At the ωB97M-V//ωB97X-D3(BJ) level, the gas-phase protolysis Sc(MeCp)3 + HCOOH → Sc(HCOO)(MeCp)2 + MeCpH (MeCpH: 1-methylcyclopentadiene) shows an Eckart transmission coefficient for the highest-energy transition state at 100 °C of 1, an Eckart transmission coefficient for the highest-energy transition state at 200 °C of 1, an Eckart transmission coefficient for the highest-energy transition state at 300 °C of 1 and an Eckart transmission coefficient for the highest-energy transition state at 400 °C of 1.

At the ωB97M-V//ωB97X-D3(BJ) level, the gas-phase protolysis Sn(N(CH$_3$)$_2$)4 + N$_2$H$_4$ → Sn(N(CH$_3$)$_2$)3(NH$_2$NH) + HN(CH$_3$)$_2$ shows an Eckart transmission coefficient for the highest-energy transition state at 100 °C of 2.9, an Eckart transmission coefficient for the highest-energy transition state at 200 °C of 1.9, an Eckart transmission coefficient for the highest-energy transition state at 300 °C of 1.6 and an Eckart transmission coefficient for the highest-energy transition state at 400 °C of 1.4.

According to ωB97M-V//ωB97X-D3(BJ), the gas-phase conversion of HfF$_4$ to HfBrF$_3$ via protonolysis by HBr with release of HF has an Eckart transmission coefficient for the highest-energy transition state at 100 °C of 1, an Eckart transmission coefficient for the highest-energy transition state at 200 °C of 1, an Eckart transmission coefficient for the highest-energy transition state at 300 °C of 1 and an Eckart transmission coefficient for the highest-energy transition state at 400 °C of 1.

At the ωB97M-V//ωB97X-D3(BJ) level, the reaction NbI$_5$(g) + SiH$_2$Cl$_2$(g) → Nb(SiHCl$_2$)I$_4$(g) + HI(g) shows an Eckart transmission coefficient for the highest-energy transition state at 100 °C of 1, an Eckart transmission coefficient for the highest-energy transition state at 200 °C of 1, an Eckart transmission coefficient for the highest-energy transition state at 300 °C of 1 and an Eckart transmission coefficient for the highest-energy transition state at 400 °C of 1.

At the ωB97M-V//ωB97X-D3(BJ) level, the gas-phase conversion of SnCl$_2$F$_2$ to SnClF$_3$ via protonolysis by HF with release of HCl shows an Eckart transmission coefficient for the highest-energy transition state at 100 °C of 1.3, an Eckart transmission coefficient for the highest-energy transition state at 200 °C of 1.2, an Eckart transmission coefficient for the highest-energy transition state at 300 °C of 1.1 and an Eckart transmission coefficient for the highest-energy transition state at 400 °C of 1.1.

At the ωB97M-V//ωB97X-D3(BJ) level, the gas-phase abstraction reaction between Rh(Me-amd)(CO)$_2$ and oxygen atoms producing Rh(CH$_3$NC(CH$_3$)NCH$_2$)(CO)$_2$ plus OH (Me-amd: N,N'-dimethylacetamidinate) shows an Eckart transmission coefficient for the highest-energy transition state at 100 °C of 1, an Eckart transmission coefficient for the highest-energy transition state at 200 °C of 1, an Eckart transmission coefficient for the highest-energy transition state at 300 °C of 1 and an Eckart transmission coefficient for the highest-energy transition state at 400 °C of 1.

According to ωB97M-V//ωB97X-D3(BJ), the ligand-exchange pathway from SiH$_2$ClCH$_3$ + SiH$_4$ to SiH$_3$Cl + SiH$_3$CH$_3$ in the gas phase has an Eckart transmission coefficient for the highest-energy transition state at 100 °C of 1.1, an Eckart transmission coefficient for the highest-energy transition state at 200 °C of 1.1, an Eckart transmission coefficient for the highest-energy transition state at 300 °C of 1 and an Eckart transmission coefficient for the highest-energy transition state at 400 °C of 1.

According to ωB97M-V//ωB97X-D3(BJ), the gas-phase conversion of TaBr$_3$F$_2$ to TaBr$_2$F$_3$ via protonolysis by HF with release of HBr has an Eckart transmission coefficient for the highest-energy transition state at 100 °C of 1, an Eckart transmission coefficient for the highest-energy transition state at 200 °C of 1, an Eckart transmission coefficient for the highest-energy transition state at 300 °C of 1 and an Eckart transmission coefficient for the highest-energy transition state at 400 °C of 1.

According to ωB97M-V//ωB97X-D3(BJ), the ligand-exchange pathway from ReF$_6$ + BCl$_3$ to ReClF$_5$ + BCl$_2$F in the gas phase has an Eckart transmission coefficient for the highest-energy transition state at 100 °C of 1, an Eckart transmission coefficient for the highest-energy transition state at 200 °C of 1, an Eckart transmission coefficient for the highest-energy transition state at 300 °C of 1 and an Eckart transmission coefficient for the highest-energy transition state at 400 °C of 1.

According to ωB97M-V//ωB97X-D3(BJ), the gas-phase protolysis HfI4 + H2O2 → Hf(OOH)I3 + HI has an Eckart transmission coefficient for the highest-energy transition state at 100 °C of 1.1, an Eckart transmission coefficient for the highest-energy transition state at 200 °C of 1.1, an Eckart transmission coefficient for the highest-energy transition state at 300 °C of 1.1 and an Eckart transmission coefficient for the highest-energy transition state at 400 °C of 1.

At the ωB97M-V//ωB97X-D3(BJ) level, the gas-phase reaction of MoI₄ with (CH₃)₂NNH₂ to form Mo(CH₃N(CH₃)NH)I3 by proton transfer and HI elimination shows an Eckart transmission coefficient for the highest-energy transition state at 100 °C of 1, an Eckart transmission coefficient for the highest-energy transition state at 200 °C of 1, an Eckart transmission coefficient for the highest-energy transition state at 300 °C of 1 and an Eckart transmission coefficient for the highest-energy transition state at 400 °C of 1.

According to ωB97M-V//ωB97X-D3(BJ), the reaction CpNi(NO)(g) + N$_2$H$_4$(g) → Ni(NH$_2$NH)(NO)(g) + C5H6(g) (remark: spin-contaminated) has an Eckart transmission coefficient for the highest-energy transition state at 100 °C of 1.2, an Eckart transmission coefficient for the highest-energy transition state at 200 °C of 1.1, an Eckart transmission coefficient for the highest-energy transition state at 300 °C of 1.1 and an Eckart transmission coefficient for the highest-energy transition state at 400 °C of 1.1.

According to ωB97M-V//ωB97X-D3(BJ), the gas-phase conversion of B(CH$_3$)(OH)$_2$ to B(OH)$_3$ via protonolysis by H$_2$O with release of CH$_4$ has an Eckart transmission coefficient for the highest-energy transition state at 100 °C of 5.6, an Eckart transmission coefficient for the highest-energy transition state at 200 °C of 2.5, an Eckart transmission coefficient for the highest-energy transition state at 300 °C of 1.8 and an Eckart transmission coefficient for the highest-energy transition state at 400 °C of 1.5.

According to ωB97M-V//ωB97X-D3(BJ), the ligand-exchange pathway from BCl$_2$CH$_3$ + Al(CH$_3$)$_3$ to BCl(CH$_3$)$_2$ + Al(CH$_3$)$_2$Cl in the gas phase has an Eckart transmission coefficient for the highest-energy transition state at 100 °C of 1, an Eckart transmission coefficient for the highest-energy transition state at 200 °C of 1, an Eckart transmission coefficient for the highest-energy transition state at 300 °C of 1 and an Eckart transmission coefficient for the highest-energy transition state at 400 °C of 1.